First-principles data

Task: estimate the PBEsol result for a neutral missing aluminum atom (next to 3 Al, 8 Cu and 1 Ga) in Cu<sub>7</sub>GaAl<sub>4</sub> (space group P-1) (24-atom supercell, referenced to the pure elements) (remark: doubtful).
Answer: formation energy 1.1 eV